compound, system, method, remark, "E_t − E_v (0/-1), Si0.5Ge0.5 [eV]", "E_t − E_v (-1/-2), Si0.5Ge0.5 [eV]"
Si vacancy near the interface of coherently strained Si0.5Ge0.5 on a Si(001) substrate, "Si0.5Ge0.5 side of interface 1, d = 4.9 Å, NN = 2 Ge + 2 Si", r²SCAN, one site in one model; the same calculation in HSE06 missed its lab check, 0.15, 0.39